DFT results

[LAK on r²SCAN geometries] melt-quenched amorphous InGaZnO₄ (quench rate 3 K/ps), Zn atom (neighbours O at 1.85, 1.90 and 2.02 Å; H at 1.66 Å; nearest metal Zn at 2.81 Å; 1.62 Å from the defect) at an O vacancy holding one H (charge -1; as H on metal; the missing O was bonded to 1 In, 1 Ga and 2 Zn; nearest metals Zn at 1.6 Å, Zn at 1.9 Å, Ga at 2.2 Å, In at 2.6 Å and Ga at 3.0 Å) (remark: such values missed their lab check; a learned potential made the glass; metals trap two of the electrons, and in HSE06 such forms are almost never as stable as charge +1): electric quadrupole interaction constant C_Q(⁶⁷Zn) = -27.4 MHz, η_Q = 0.28
[r²SCAN + T-matrix] sapphire (Al₂O₃), Mn incorporated on the Al sublattice (MnAl), charge -1, 5 unpaired electrons (remark: not checked against measurements; the defect's scattering is probably a little low; a weak resonance can come from the cell's size; leaves out scattering by the defect's spin or reorientation): resonant frequency of phonon–defect scattering = 5.1 THz
[rev-vdW-DF2] Ta(CH₃O)₃N(ads) → Ta(CH₃O)₂N(ads) + CH₃O(ads) on ε-TaN(10-11) (N termination) (remark: this method missed its lab check): transition-state energy relative to the adsorbed reactant = 0.45 eV
[r²SCAN] a-In–Ga–Zn–O with cation ratio In:Ga:Zn = 1:4:1, O atom (bonded to 2 In and 2 Ga; 3.68 Å from the defect) at an O vacancy holding one H (charge -1; as H on metal; the missing O was bonded to 1 In and 2 Ga; nearest metals Ga at 1.4 Å, In at 1.9 Å, Ga at 2.1 Å, In at 3.4 Å and Ga at 3.5 Å) (remark: such values missed their lab check; a learned potential made the glass; metals trap two of the electrons, and in HSE06 such forms are almost never as stable as charge +1): ¹⁷O quadrupole coupling C_Q (eQV_zz/h) = 2.82 MHz, η_Q = 0.39
[rev-vdW-DF2] the reaction Al(CH3CH(CH2)CH3)2(CH2CHCH2)* → Al(CH3CH(CH2)CH3)2* + CH2CHCH2* on Al/Ni-terminated NiAl(110) (remark: this method missed its lab check): transition-state energy relative to the adsorbed reactant = 0.13 eV, transition-state energy referenced to the vapour-phase reactant = -1.47 eV
[DD-RSH-CAM] MgAl2O4 spinel (Fd-3m), Cr on Mg's site (remark: less sure for a partly filled d or f shell; the host's gap may be too wide; this method missed its lab check): E(+2/+1) - E_VBM = 2.81 eV, E_CBM - E(+2/+1) = 6.43 eV, E(+1/0) - E_VBM = 4.78 eV, donor ionization energy (+1/0) = 4.45 eV, acceptor ionization energy (0/-1) = 7.97 eV, E_CBM - E(0/-1) = 1.27 eV
[scalar-relativistic PBE0] an isolated pair of neutral Cd and Xe atoms, lowest electronic state found, relative to the separate atoms (remark: not checked against measurements): pair potential V(r) at r = 0.8 Å = 737.5 eV, pair potential V(r) at r = 0.9 Å = 471.9 eV, pair potential V(r) at r = 1 Å = 300.2 eV, pair potential V(r) at r = 1.1 Å = 193.0 eV, pair potential V(r) at r = 1.2 Å = 126.4 eV, pair potential V(r) at r = 1.3 Å = 84.60 eV
[optB88-vdW//rev-vdW-DF2] SiBrI* → SiI* + Br* on the Si-terminated tetragonal MoSi₂(112) surface (remark: the same calculation in rev-vdW-DF2 missed its lab check): transition-state energy relative to the adsorbed reactant = 0.18 eV
[r²SCAN+rVV10] amorphous TiO2 with 4.1 OH per nm², carrying the product of O-H* + Ru(tmm)(CO)3 → O-Ru(CO)3(tmm·H)*, reaction Ru(CO)3(tmm·H)* + H2 → RuH(CO)3(tmm·H)* + H* (with that H on an atom that held the fragment, and then RuC7H8O3 leaves to the gas), 1.46 nm² cell (remark: one patch of a glass that a learned potential made): d_H-O (new bond, product state) = 0.97 angstrom, d_Ru-H (new bond, product state) = 1.65 angstrom
[optB88-vdW//r²SCAN+rVV10] NH₂/NH-terminated amorphous Si₃N₄ (4.3 NH₂/nm², 4.3 NH/nm²), full inhibitor layer of octylphosphonic acid (bound by OctPO3H2 + NH2* → PC8H18O3* + NH3), 1.16 nm² cell, 4.3 molecules per nm² (remark: r2SCAN+rVV10 missed its lab check on layers' densities and losses; one patch of a glass that a learned potential made; the slab has a lower form): layer-averaged reaction energy per molecule = -1.97 eV, ΔE for re-adding the most weakly bound molecule to the layer = -1.95 eV
[r²SCAN] rutile GeO2 (P42/mnm), N on O's site next to a vacancy of O, in its lowest form at each charge (remark: not checked against measurements): lowest of the three principal elastic dipole components, charge -1, Fermi level pinned to the VBM (positive = lattice dilation) = -0.7 eV, elastic dipole tensor, middle principal component, q = -1, E_F at VBM, positive if the defect expands the lattice = 6.7 eV, largest principal elastic dipole component, q = -1, Fermi level referenced to and set at the VBM (positive sign for lattice dilation) = 10.3 eV
[r²SCAN+rVV10] slab model of the orthorhombic Pca21 ZrO₂ (101) surface (free-standing, 8 cation layers), polar axis c, with 3 × (O added as a peroxide) on each face per 37 Å² cell (remark: not checked against measurements; the k-mesh can miss a band edge): bulk-based EA of the positively polarized surface = 2.69 eV, electron affinity (EA) based on the bulk conduction band edge, on the face with negative polarisation charge = 4.64 eV
[HSE06 on r²SCAN geometries] amorphous In-Ga-Zn oxide (In:Ga:Zn = 3:1:1), O atom (bonded to 1 In and 2 Ga; 3.14 Å from the defect) at interstitial H (charge -1; as H on metal; nearest metals In at 1.9 Å, In at 1.9 Å, Ga at 2.7 Å, Zn at 3.0 Å and Zn at 3.0 Å) (remark: such values missed their lab check; a learned potential made the glass; usually not the lowest form at this charge; includes a lasting rearrangement of the glass): ¹⁷O quadrupole coupling C_Q (eQV_zz/h) = 3.88 MHz
[r²SCAN+rVV10] HfO₂ with the monoclinic P21/c structure, Y acceptors on 6.25% of the cation sublattice, O-site vacancies (1.56%) providing charge compensation, clamped to the polar phase's (111) plane at +1% biaxial strain, in its own lowest orientation, one quasi-random Hf30Y2O63 cell (remark: not checked against measurements): shortest pseudocubic lattice parameter = 4.935 angstrom, intermediate-length cell edge in the pseudocubic setting = 5.085 angstrom, pseudocubic long-axis length = 5.290 angstrom
[r²SCAN+rVV10] clean Cu(111), reaction [C6H6N]* + Hf(NO3)4 → NO3* + [C6H6N]Hf(NO3)3 at a full inhibitor layer of aniline (bound by aniline → C6H6N* + ½ H2; 5.4 per nm²), less one molecule per cell,, 1.48 nm² cell (remark: not checked against measurements; a surface atom is drawn up, over an unknown barrier): ΔE, separated reactants → adsorbed products = 0.41 eV, ΔE_r for non-interacting reactants going to non-interacting products = 1.45 eV
[a mean-field microkinetic model on r²SCAN+rVV10//rev-vdW-DF2 (worse than guessing on published processes)] thermal atomic layer deposition of Rh on Rh(111) from RhCl₃ and HCHO, with RhCl₃ dosed first, doses: 10 Pa for 2 s then 100 Pa for 10 s, with 5 s purges (remark: this model missed its lab check; the slab's lower magnetic state isn't used; self-limited growth): net growth per cycle (GPC) of Rh at 200 °C = 1.9 atoms/nm², net growth per cycle (GPC) of Rh at 300 °C = 3.4 atoms/nm²
[ωB97M-V on a saddle from the learned potential OrbMol-v2] the gas-phase ligand exchange Rh(acac)(cod) + Al(CH3)3 → Rh(CH3)(cod) + Al(acac)(CH3)2, acac: acetylacetonate, cod: 1,5-cyclooctadiene (remark: not checked against measurements; DFT didn't confirm this saddle): electronic energy of the transition state for step 1 of 2 on the singlet pathway relative to the separated reactants = -70.0 kJ mol⁻¹
[r²SCAN + Landauer transport] Σ9 (110) twist grain boundary in bcc Mo (remark: this method missed its lab check): specific resistance (resistance × area) = 1.06 fΩ m², mean reflection coefficient for electrons = 55.2 %, area-normalised Landauer conductance, G/A = 0.5192 ×10¹⁵ S/m²
[PBEsol] Rh grown pseudomorphically on Fe(110) (remark: the same calculation in r2SCAN+rVV10 missed its lab check on wetting; a layer relaxed to another structure in this method): film growth energy per atom for ML 1 with unstrained bulk metal as the reference (negative sign = wetting) = 0.18 eV, ΔE_f (ML 2) per atom vs. unstrained bulk metal = 0.69 eV, ΔE_f (ML 3) per atom vs. unstrained bulk metal = 0.61 eV, Δγ = (E_ML/sub − E_sub − N E_bulk)/A = 0.53 J/m^2, cohesive energy per atom of the first monolayer on the substrate, including film–substrate bonding, vs. free atoms (positive = bound) = 6.49 eV, subsurface burial energy of the first monolayer, per atom (negative if burial is favored) = 0.41 eV
[HSE06 (partly with r²SCAN force constants) + Boltzmann transport (3- and 4-phonon scattering)] wurtzite GaN (P63mc), averaged over directions (remark: only informally compared with measurements): κ_L (300 K, isotopically pure) = 321 W m-1 K-1
[r²SCAN] diamond cubic Si, Bi–vacancy pair (E center) (BiSi–VSi), net spin 1 μB at charge 0 and 2 μB at charge -1 (remark: the spin is unsure; may be a broken-symmetry spin state; such barriers missed their lab check, and real ones can be far lower): classical activation energy for electron capture at charge 0, from the CC diagram = 0.10 eV, Marcus barrier height for electron trapping at the defect with charge 0 = 0.06 eV, Marcus-theory energy barrier to hole capture, initial charge -1 = 0.74 eV
[r²SCAN+rVV10] OH-covered monoclinic HfO₂(-111) (2.3 terminal OH nm⁻², 2.3 bridging OH nm⁻²), band of the torsion of OH bonded to Hf (mixed with the Hf-O stretch of OH bonded to Hf; one mode per cell) at the reacting site before the step O-H* + SiMe3(NMe2) → O-SiMe3* + HNMe2, 1.3 nm² cell: band composition (share of the assigned motion) = 66 %
[RPBE] V3B4 (Immm) (remark: not checked against measurements): e-ph coupling constant = 0.267, transport electron-phonon coupling constant λ_tr along a = 0.267, electron–phonon transport coupling parameter λ_tr for current along b = 0.282, transport electron-phonon coupling constant λ_tr along c = 0.285, logarithmically averaged phonon energy ħω_log = 41.3 meV
[DD-PBE0] hydrogen interstitial (H_i) in a-In-Ga-Zn-O with In:Ga:Zn = 3:2:1, 174-atom sample no. 4 (remark: a learned potential made the glass; not checked against measurements): E_CBM − ε(+1/-1) for the lowest-energy site at each q (hydride only at q = -1) = -0.69 eV, defect level +1/-1 below E_C (positive = below the CBM), with each charge state at its minimum-energy site = -0.41 eV